Simulation summary

wurtzite CdSe, (101̄0) biaxial strain, ε = -1% / PET-OMat-S (machine-learned potential) (remark: without LO-TO splitting) / ω_max(Γ) 179 cm^-1
KGaSiS₄ [I4̄, No. 82] / PBEsol (remark: without LO-TO splitting) / ω_max(Γ) 502 cm^-1
Pb₄SSeTe₂ [R3m, No. 160], under 3 GPa / PBEsol (remark: without LO-TO splitting) / ω_max(Γ) 202 cm^-1
B₅N₃PAs [Imm2, No. 44], under +0.75% shear between [001] and [100] / HSE06 (remark: without LO-TO splitting) / ω_max(Γ) 1067 cm^-1
Cu₂BrI [P4₂cm, No. 101] / HSE06+D3(BJ) (remark: without LO-TO splitting) / ω_max(Γ) 310 cm^-1
CdZnTe₂ [P4̄m2, No. 115] / HSE06 (remark: without LO-TO splitting) / ω_max(Γ) 182 cm^-1
TiInSeS [R3m, No. 160], cell parameters taken from ZrInSeS / PBEsol (remark: without LO-TO splitting) / ω_max(Γ) 317 cm^-1
V₂MoAu [P4/mmm, No. 123] / r2SCAN (remark: without LO-TO splitting) / ω_max(Γ) 281 cm^-1
TiPtPd [P4/nmm, No. 129] / r2SCAN (remark: without LO-TO splitting) / ω_max(Γ) 248 cm^-1
Ga₂Sc₂BN₅ [Imm2, No. 44], cell parameters taken from Ga₂Al₂BN₅ / MACE-MPA-0 (machine-learned potential) (remark: without LO-TO splitting) / ω_max(Γ) 942 cm^-1
YTiC [P4/nmm] / r2SCAN (remark: without LO-TO splitting) / ω_max(Γ) 694 cm^-1
CsScS2 [R-3m] / PBEsol (remark: without LO-TO splitting) / ω_max(Γ) 318 cm^-1